According to r²SCAN+rVV10, RuIr2O7 (P2_1/c) has a largest local moment of 0.75 μ_B, a spontaneous magnetization of 0.00 T, a spin polarization ratio at the Fermi energy (absolute value) of 0.00 % and a lowest energy among non-FM spin configurations, referenced to FM of -41 meV per magnetic atom.

According to r²SCAN+rVV10, ScIBr (R3m) has a crystallographic density Dx of 4.74 g/cc, an energy relative to competing phases of 29 meV atom⁻¹ and an atomization energy per atom of 3.90 eV/atom.